When Ba2Pt4SnAs3 [P-4m2] is calculated with DFT-r2SCAN, the distance between the nearest platinum and arsenic atoms is 2.59 Å, the distance between the nearest platinum and tin atoms is 2.66 Å and the distance between the nearest barium and platinum atoms is 3.40 Å. When Mn₂NNiPt [P4/mmm] is calculated with DFT-r2SCAN, the distance between the nearest nickel and nitrogen atoms is 1.89 Å, the distance between the nearest manganese and nitrogen atoms is 1.98 Å and the distance between the nearest manganese and platinum atoms is 2.74 Å.